When V substituting for Si in SiS2 [P21/c] (1 in 12) is calculated with r²SCAN+D3(BJ), the net μ_spin per cell is 1 Bohr magnetons and the maximum spin magnetic moment on a single atom is 0.985 Bohr magnetons. When phosphorus replacing oxygen (P_O) in anticotunnite Li2O (dopant: P, 6.25%) is calculated with PBEsol+D3, the net μ_spin per cell is 1 Bohr magnetons and the maximum spin magnetic moment on a single atom is 0.510 Bohr magnetons. We ran DFT-r2SCAN on zirconium replacing scandium (Zr_Sc) (13-fold site) in tetragonal Sc3CoAu2 [P4/mmm] (1 out of 12) (remark: doubtful) and found that its net μ_spin per cell is 2.39 Bohr magnetons. When nickel replacing zinc (Ni_Zn) in sphalerite (ZnS) (1 out of 16) is calculated with r²SCAN+rVV10, the net μ_spin per cell is 2 Bohr magnetons and the maximum spin magnetic moment on a single atom is 1.339 Bohr magnetons.